Computed values

We ran DFT (PBEsol) on WTl₃O₃F₃ (space group R3, No. 146) (P = 2 GPa) and found that its CBM effective mass is 0.67 mₑ. When Ge₂SiN₄ (space group I4̄2d, No. 122) (+2% strain along [001], no Poisson relaxation) is calculated with GW (G₀W₀@r2SCAN), the lowest photon energy hν with α ≥ 10 μm⁻¹ is 5.844 eV, the reflectance at 589 nm is 13.08 %, the index of refraction at 589 nm is 2.133, the extinction coefficient κ (λ = 589 nm) is 0.000, the index of refraction at 193 nm is 2.621 and the extinction coefficient κ (λ = 193 nm) is 0.239. We ran SevenNet-l3i5 (machine-learned potential) on Ti2FeIr (space group P4/mmm) and found that its cell volume per atom is 14.1 Å³ per atom. When CuNb₆P₂ (space group P6̄2m, No. 189) is calculated with DFT (PBEsol), the ΔE_f is -0.48 eV per atom.